{"formula": "S vacancy with 2 F atoms added near the interface between amorphous HfO₂ and monolayer MoS₂", "case": "1.5 Å from interface 1 in monolayer MoS₂", "xc": "TASK", "remark": "one site in one model; one charge is only metastable; the same calculation in HSE06 missed its lab check", "ε(-1/-2) − E_VBM (monolayer MoS₂) [eV]": 2.12, "ε(-2/-3) − E_VBM (monolayer MoS₂) [eV]": 2.50}
{"formula": "O vacancy near the interface of amorphous Al₂O₃ on single-layer MoS₂", "case": "1.5 Å from interface 1 on the amorphous Al₂O₃ side", "xc": "HISS", "remark": "one site in one model; one charge is only metastable; includes a wider rearrangement of the stack; a lower structure may be missing; the same calculation in HSE06 missed its lab check", "ε(+2/+1) − E_VBM (monolayer MoS₂) [eV]": 3.76, "ε(+2/0) − E_VBM (monolayer MoS₂) [eV]": 3.12}